Computed values

When AgF₄Pd in C2/c is calculated with r2SCAN meta-GGA, the electron DOS effective mass is 6.1 m_e, the NC (300 K) is 3.8e+20 cm⁻³, the energy separation to the next conduction band of the same spin is 0.05 eV, the mh* is 8.5 m_e, the hole DOS mass mdh is 7.8 m_e and the VB effective density of states at 300 K is 5.5e+20 cm⁻³.

When Ba2BiAlS5 in Pnma is calculated with r2SCAN+rVV10, the electron DOS effective mass is 1.6 m_e, the NC (300 K) is 4.9e+19 cm⁻³, the ΔE to next CB is 0.00 eV, the mh* is 3.3 m_e, the hole DOS mass mdh is 5.4 m_e and the VB effective density of states at 300 K is 3.2e+20 cm⁻³.

When AgF₆Fr₂K in Fm3̄m is calculated with r2SCAN meta-GGA, the electron DOS effective mass is 25 m_e, the NC (300 K) is 3.1e+21 cm⁻³, the energy separation to the next conduction band of the same spin is 0.00 eV, the hole DOS mass mdh is 36 m_e, the VB effective density of states at 300 K is 5.4e+21 cm⁻³ and the E(VB) − E(VB−1) in the spin channel of the valence-band maximum is 0.00 eV.

We ran r2SCAN meta-GGA on gadolinium dioxymonocyanamide in P6₃/mmc and found that its electron DOS effective mass is 7.9 m_e, its NC (300 K) is 5.5e+20 cm⁻³, its energy separation to the next conduction band of the same spin is 0.00 eV, its mh* is 3.0 m_e, its hole DOS mass mdh is 6.5 m_e and its VB effective density of states at 300 K is 4.1e+20 cm⁻³.

We ran r2SCAN meta-GGA on AgAsNa₂ in Cmcm and found that its electron DOS effective mass is 0.70 m_e, its NC (300 K) is 1.5e+19 cm⁻³, its ΔE to next CB is 0.04 eV, its mh* is 0.62 m_e, its hole DOS mass mdh is 0.93 m_e and its VB effective density of states at 300 K is 2.3e+19 cm⁻³.

We ran r2SCAN+rVV10 on CsCrP2O2Se4S in C2 and found that its electron DOS effective mass is 2.8 m_e, its NC (300 K) is 1.2e+20 cm⁻³, its energy separation to the next conduction band of the same spin is 0.52 eV, its mh* is 1.6 m_e, its hole DOS mass mdh is 4.7 m_e and its VB effective density of states at 300 K is 2.6e+20 cm⁻³.

When SrCa2SnTe4 in P2/m is calculated with r2SCAN+rVV10, the electron DOS effective mass is 0.67 m_e, the NC (300 K) is 1.4e+19 cm⁻³, the ΔE to next CB is 0.01 eV, the mh* is 1.2 m_e, the hole DOS mass mdh is 2.2 m_e and the VB effective density of states at 300 K is 8e+19 cm⁻³.

We ran r2SCAN meta-GGA on As₃CuO₈ in C2/m and found that its electron DOS effective mass is 1.2 m_e, its NC (300 K) is 3.3e+19 cm⁻³, its ΔE to next CB is 1.95 eV, its mh* is 5.7 m_e, its hole DOS mass mdh is 13 m_e and its VB effective density of states at 300 K is 1.1e+21 cm⁻³.

We ran r2SCAN meta-GGA on Ag2MnSnS4 in Pmn21 and found that its electron DOS effective mass is 0.25 m_e, its NC (300 K) is 3.2e+18 cm⁻³, its energy separation to the next conduction band of the same spin is 0.71 eV, its mh* is 1.8 m_e, its hole DOS mass mdh is 2.3 m_e and its VB effective density of states at 300 K is 8.6e+19 cm⁻³.

When C₁₀H₁₇Cl₃CuN₄O in P1̄ is calculated with r2SCAN+rVV10, the electron DOS effective mass is 14 m_e, the NC (300 K) is 1.4e+21 cm⁻³, the energy separation to the next conduction band of the same spin is 2.58 eV, the mh* is 23 m_e, the hole DOS mass mdh is 9.2 m_e and the VB effective density of states at 300 K is 7e+20 cm⁻³.

When MgMnO₇P₂ in C2 is calculated with r2SCAN+U, the electron DOS effective mass is 0.55 m_e, the NC (300 K) is 1e+19 cm⁻³, the energy separation to the next conduction band of the same spin is 0.54 eV, the mh* is 12 m_e, the hole DOS mass mdh is 11 m_e and the VB effective density of states at 300 K is 8.8e+20 cm⁻³.

We ran r2SCAN+U on Cu2NiTeO6 in I212121 and found that its electron DOS effective mass is 4.0 m_e, its NC (300 K) is 2e+20 cm⁻³, its energy separation to the next conduction band of the same spin is 0.06 eV, its absolute energy difference between the majority- and minority-spin conduction band edges is 0.07 eV, its mh* is 8.0 m_e and its hole DOS mass mdh is 5.1 m_e.